Computed values

According to PBEsol on HSE06 geometries, the model's 80 Ga atoms bonded to four N in the GaN in a stack of pseudomorphic Al0.25Ga0.75N on GaN(0001) (remark: atoms' shifts narrowly missed their lab check; one small model of the interface; the alloy is an ordered stand-in) has a mean initial-state Ga 2p BE shift vs. the mean line inside the GaN of 0.00 eV, a lower end of the range of initial-state Ga 2p binding energy shifts from the average line inside the GaN of -0.05 eV and a highest initial-state contribution to the Ga 2p XPS shift from the mean line inside the GaN of 0.05 eV. At the PBEsol on HSE06 geometries level, the model's 2 Ga atoms bonded to five O in the amorphous InGaZn4O7 in a stack of amorphous HfO2 on amorphous InGaZn4O7 (remark: atoms' shifts narrowly missed their lab check; one small model of the interface) shows an average initial-state Ga 2p core-level shift relative to the mean binding energy inside the amorphous InGaZn₄O₇ of -0.23 eV, a minimum initial-state ΔBE(Ga 2p) vs. mean line in the a-InGaZn₄O₇ interior of -0.39 eV and a maximum initial-state Ga 2p XPS chemical shift, measured from the mean peak position inside the amorphous InGaZn₄O₇ of -0.08 eV.